formula  symmetry  case  theory  remark  result  lab value
gupeiite (Fe3Si)  -  Au_Si defect, sublattice concentration 1/8  PBEsol  -  energy of substitution 2.9 eV  -
H6AlO4Br  C2/c, no. 15  S_Br defect, sublattice concentration 1/4  BEEF-vdW  -  calculated largest energy gap near the Fermi level 3.254 eV; calculated HOMO-LUMO gap 0.780 eV  -
Hf2CrMn3  R-3m  -  LDA  -  density of electronic states g(E) within roughly 0.4 eV on either side of the Fermi level 1.182 states/eV per atom; spin polarization near the Fermi level 11.43 %; max. atomic spin moment m_s 0.558 Bohr magnetons  -
TiFe2Al5  I4/mmm  (100) surface, 3.9 Å film  PBEsol  -  net spin moment 0.5 Bohr magnetons per atom  -
RuIr3Si2  Pmc21, no. 26  Ni_Si defect (10-fold site), 12.5% Ni doping  PBEsol  -  density of electronic states g(E) within roughly 0.4 eV on either side of the Fermi level 0.678 states/eV per atom  -
Sc8C2N3  C2/m, no. 12  -  HSE06  -  calculated band gap 0.0 eV  -
Li2BaSiSTe2Se  Cm, no. 8  -  r2SCAN  -  isotropic aggregate V_P 3.542 km s⁻¹; polycrystalline shear wave velocity 1.958 km s⁻¹; Debye temperature Θ_D from the average sound velocity 215.0 K  -
Np2Rh2In(100) surface  P4/mbm, no. 127  3.7 Å thin film  LDA  doubtful: differences from other cells or methods may come from unequal k-meshes, smearings or other settings  max. atomic spin moment m_s 3.369 Bohr magnetons  -
NaTaO3  Cmcm, no. 63  -  WC  -  calculated largest energy gap near the Fermi level 2.304 eV; calculated HOMO-LUMO gap 2.304 eV  NaTaO3 (perovskite): band gap = 4.0 eV (undoped photocatalyst)
ordered InP0.4Sb0.6  Imm2, no. 44  -  r2SCAN  -  lattice parameter a 4.449 Å; unit cell dimension b 22.23 Å; lattice parameter c 6.287 Å; crystallographic density D_x 5.348 g/cm³; mean distance to the closest neighbouring atom 2.648 Å; mean bond length at the In site for 4-fold coordination 2.729 Å  -
Pd5SnTe2  I4/mmm, no. 139  freestanding sheet, 1-layer-thick film  r²SCAN+D3(BJ)  -  cleaving energy 0.7 J/m^2  -
Sr2CaPt6PdB2  P-1, no. 2  Vac_Pt⁰ defect, 36-atom supercell, elemental reference states  r²SCAN+SOC  doubtful: it includes the strain energy of another functional's geometry  defect formation enthalpy ΔH_f 2.3 eV  -